InAlNa2H8 (space group Amm2); RPA@r2SCAN; enthalpy of mixing ΔH_mix from the Cmcm end members NaInH4 and NaAlH4 2.665 meV per atom